Crystal, Space group, Functional, Remark, Highest Γ-point phonon frequency [1/cm]
Ca₂LaAsO₆, "P2₁/c, no. 14", MACE-MPA-0 (machine-learned potential), without LO-TO splitting, 664
CaLaSeS, "P4mm, no. 99", SevenNet-0 (machine-learned potential), without LO-TO splitting, 251
Ba₃Ce₄O₉, "R3, no. 146", MACE-MPA-0 (machine-learned potential), without LO-TO splitting, 479
TiTaNbCo, "F4̄3m, no. 216", GGA-PBEsol, without LO-TO splitting, 251
ZrTi₅Ga₂O₂, "Amm2, no. 38", MACE-MPA-0 (machine-learned potential), without LO-TO splitting, 421
CoAu7, I4/mmm, PET-OMat-S (machine-learned potential), not the ground state; without LO-TO splitting, 148
Fe₆IrGa, "R3̄m, no. 166", GGA-PBEsol, without LO-TO splitting, 272
LaInAl₂O₆, "R32, no. 155", GGA-PBEsol, without LO-TO splitting, 745
WRhCoCu, F-43m, HSE, without LO-TO splitting, 226
Lu3CuSiSe7, P63, PET-MAD-S 1.6+D3(BJ) (machine-learned potential), without LO-TO splitting, 445
Nb₂Mo₅, "C2/m, no. 12", PET-OMAD-S (machine-learned potential), without LO-TO splitting, 254
ZrPtSi₃, "P2/m, no. 10", PET-OMat-S (machine-learned potential), without LO-TO splitting, 470
Sc₂MoO₆, "I4̄2m, no. 121", GGA-PBEsol, without LO-TO splitting, 951
CsTlMg₂Sb₂, "P3̄m1, no. 164", MACE-MPA-0 (machine-learned potential), without LO-TO splitting, 179
TiIr₄Ge₃, "I4/mmm, no. 139", PET-OMat-S (machine-learned potential), without LO-TO splitting, 244
Cs₆BiSbSe₆, "R3m, no. 160", GGA-PBEsol, without LO-TO splitting, 217